Simulation summary

KRuO₃ (space group #148), transition: Néel by r2SCAN linear response, mean field => linear-response MFA antiferromagnetic transition temperature T_N 984 K
W₂CoNiSi₂ (space group #40) by DFT (r2SCAN) => ρ 12.40 g/cm^3, atomisation energy per atom 6.18 eV atom⁻¹, DOS at the Fermi level 0.33 per eV per atom
TmAgF₄ (space group #63) by DFT (r2SCAN) (remark: 4f levels left out) => calculated Eg 2.74 eV
Ta₂Ni₂SiP (space group #26) by DFT (PBE) => ρ 11.23 g/cm^3, atomisation energy per atom 6.38 eV atom⁻¹, DOS at the Fermi level 0.48 per eV per atom
Ca₃SiO (space group #221) by DFT (PBE) => ΔEf -1.47 eV atom⁻¹
Rb2AgAuCl6 (space group C2/m) by r2SCAN+rVV10 => net magnetic moment μ 0.00 μ_B/atom
ZrIrP (space group #62) by DFT (r2SCAN) => ρ 11.32 g/cm^3, decomposition energy (negative if stable) -65 meV atom⁻¹, atomisation energy per atom 6.66 eV atom⁻¹, DOS at the Fermi level 0.13 per eV per atom
ordered inverse spinel Mg₂MnO₄ by r2SCAN+U => V/N 10.2 Å3/atom
Na₄Mn₃As₂Se₂ (space group #35) by DFT (r2SCAN) => ΔEf -0.82 eV atom⁻¹
Na2Zn(C2O4)2 (space group P-1) by hybrid DFT (HSE06) => calculated Eg 5.09 eV
YPt₂Ga₃ (space group #191) by DFT (r2SCAN) => ρ 10.74 g/cm^3, atomisation energy per atom 4.85 eV atom⁻¹, DOS at the Fermi level 0.36 per eV per atom
MgVReO₇ (space group #4) by DFT (r2SCAN) => calculated Eg^dir 2.74 eV